We ran HSE06, on the structure from r2SCAN+rVV10, of the electrons alone, at long wavelengths on RbErMgCl6 [P312] and found that its HSE06 birefringence is 0.061 and its n (HSE06) is 1.572.
When cubic AuScSi [#216] is calculated with DFT (r2SCAN), the net magnetic moment μ is 0.00 μ_B/atom.
We ran r2SCAN+rVV10 on LiMgGa2AlTe4 [P21/c] and found that its calculated E_gap is 0.55 eV.
When hexagonal Re2Nb3N4 [#194] is calculated with DFT (r2SCAN), the modulus of elasticity in shear is 229 GPa and the Young's modulus is 567 GPa.
We ran DFT (r2SCAN) on Ti2Tc2C3 [C2/m] and found that its modulus of elasticity in shear is 120 GPa and its Young's modulus is 303 GPa.
When the (-211) triclinic ordered Hg0.25Cd0.75Sb0.75As0.5P0.75 surface [#1] is calculated with DFT (r2SCAN), the surface energy is 0.44 J m-2.
When Sc2SiBSe [P-6m2] (spin-orbit: if heavy) is calculated with phonons alone in r2SCAN, at 300 K, the intrinsic (phonon-limited) resistivity ρe-ph at T = 300 K (r²SCAN plus SOC correction, if any) is 14.14 uOhm cm and the electron λ_mfp (300 K, r2SCAN, any SOC correction applied) is 11.5 nm.
When Tl4Ni3PdO14 [R-3m] (temperature: 900, bands: hse06, carriers: electrons, doping: 19) is calculated with AMSET without the carriers' screening of phonons (r2SCAN's bands fitted to HSE06's, with spin-orbit coupling), the AMSET-predicted Seebeck coefficient α at 900 K for 10¹⁹ cm⁻³ electron doping is -652 μV K⁻¹, the n-type PF_max at 900 K calculated with AMSET is 10.9 μW/(cm K²), the AMSET power factor at 900 K and optimal electron doping along the most favourable axis is 15.7 μW/(cm K²), the n-type power factor anisotropy at 900 K (AMSET, best-axis peak over worst-axis value at the same doping) is 13.9 and the maximum figure of merit zT under electron doping at 900 K using an assumed lattice thermal conductivity is 0.83.
We ran DFT (r2SCAN) on Zn2AuInTe4 [Pmn21] and found that its cell volume per atom is 30.9 Å^3/atom.
We ran AMSET without the carriers' screening of phonons (r2SCAN's bands fitted to HSE06's, with spin-orbit coupling) on monoclinic Ag5LaBa2Se6 [#12] and found that its POP share of the total hole scattering rate at 600 K (pure crystal) is 98 %, its thermoelectric power factor (PF) anisotropy ratio, best/worst axis, with hole doping optimized for the best axis (AMSET, T = 600 K) is 5.0, its doping-optimised p-type AMSET power factor along the most favourable axis at 600 K is 3.8 μW/(cm K²), its σ (p = 10¹⁹ cm⁻³, 600 K, AMSET) is 7 S/cm and its hole mobility at p = 10¹⁹ cm⁻³ and 600 K (AMSET) is 4 cm2/V·s.
When TbNi4P2 [P42/mnm] is calculated with DFT (r2SCAN), the electrical resistivity at 300 K is 52.5 uOhm cm.
When the (112) surface of La2NiMnO6 [P21/c] is calculated with r2SCAN+U, the surface energy is 1.36 J m-2.
When hexagonal Cr3KTe3 [#176] is calculated with DFT (r2SCAN), the cell volume per atom is 27.5 Å^3/atom.
When the (112) orthorhombic RuNi2NbTa2B4 surface [#25] (spin-restricted) is calculated with DFT-PBEsol, the surface energy is 3.00 J m-2.
When CoO(OH) (NaHF2 type, R-3m) is measured, the density is 4.92 g/cm³ (X-ray density, X-ray powder diffraction). We ran DFT (r2SCAN) on CoO(OH) [R3m] and found that its density is 4.97 g/cm3, its E_hull (compound itself excluded from the hull) is -26 meV/atom and its E_coh is 4.43 eV per atom.
We ran r2SCANh on rhombohedral MgBiO3 [#146] and found that its ΔHf is -1.79 eV per atom.
We ran DFT (r2SCAN) on triclinic W2Ta3Li8Sb5O30 [#1] and found that its net magnetic moment μ is 0.00 μ_B/atom.
We ran r2SCAN+rVV10 on triclinic Bi2OI4 [#2] and found that its cell volume per atom is 37.1 Å^3/atom.
When Ca3MgTa2N6 [C2/m] is calculated with DFT (r2SCAN), the net magnetic moment μ is 0.00 μ_B/atom.
When Na3SnBi2 [Imma] is calculated with r2SCAN+rVV10, for the best-conducting or the mean polarisation (remark: above a zero of ε1 at 0.25 eV that is too damped to count), the energy ħω_pl of the lowest plasma resonance (highest-conductivity or mean polarisation) is 3.64 eV.
We ran r2SCAN+rVV10 on monoclinic Ga2CuAgTe2Se2 [#5] and found that its ΔHf is -0.40 eV per atom.
When Li3BiTe [I4/mmm] (spin-orbit: if heavy) is calculated with the Boltzmann equation for a metal (on r2SCAN's electron-phonon coupling, with PBEsol's spin-orbit correction), the intrinsic (phonon-limited) resistivity ρe-ph at T = 300 K (r²SCAN plus SOC correction, if any) is 45.44 uOhm cm, the phonon-limited electrical resistivity at 300 K in the lowest-resistivity direction is 30.47 uOhm cm, the ratio of the largest to the smallest principal resistivity is 85.29, the electron λ_mfp (300 K, r2SCAN, any SOC correction applied) is 7.6 nm, the Drude momentum relaxation time of electrons at 300 K in r2SCAN, with any spin-orbit coupling correction included is 7.3 fs and the 300 K resistivity of 8-nm-wide square nanowires from r2SCAN, corrected for spin-orbit interaction where applicable is 53.0 uOhm cm.
When hexagonal Nb3BaO6 [#182] is calculated with DFT (r2SCAN), the ΔHf is -2.84 eV per atom.
When Hf2BeB3 [Fmmm] is calculated with DFT (r2SCAN), the K0 is 220 GPa.
When orthorhombic Ti9CrLi2N12 [#65] (wavelength: 633, thickness: 10) is calculated with DFT (r2SCAN), the average 400–700 nm optical absorption per particle volume for a small spherical nanoparticle in water is 13.1 μm² per μm³, the average 700–1350 nm optical absorption per particle volume for a small spherical nanoparticle in water is 17.1 μm² per μm³ and the mean imaginary relative permittivity ε″ due to interband transitions in the 800–2500 nm range is 10.6.
When monoclinic CoFe2P6 [#10] is calculated with DFT (r2SCAN) (remark: the magnetic order is undecided), the net magnetic moment μ is 0.07 μ_B/atom.
We ran r2SCAN+rVV10 on the (013) surface of Th2Te3 [Pnma] and found that its work function φ is 3.31 eV.
We ran hybrid DFT (HSE06) on cubic KRbCsSb [#216] and found that its minimum effective mass of holes over all directions at the HSE06 level is 0.98 m0, its largest principal hole effective mass (HSE06) is 0.98 m0, its smallest HSE06-calculated vertical energy distance from the hole band to the next band near the VB edge is 0.00 eV and its assured HSE06 hole DOS effective mass is 5.18 m0.
When tetragonal Be3P2 [#132] is calculated with DFT (r2SCAN), the calculated E_gap is 0.61 eV.
We ran r2SCAN's bands fitted to HSE06's (with spin-orbit coupling) on monoclinic AuAgSiSe3 [#9] (temperature: 600, bands: hse06, carriers: electrons, doping: 19) and found that its E_CBM − E_VBM of the bands used (HSE06+SOC) is 2.40 eV.
When DyScS3 [Pnma] is calculated with r2SCANh, of the electrons alone, at long wavelengths, the Δn is 0.073 and the n is 2.606.
When BaY2Si3O10 [P21/m] is calculated with hybrid DFT (HSE06), the calculated E_gap is 6.67 eV.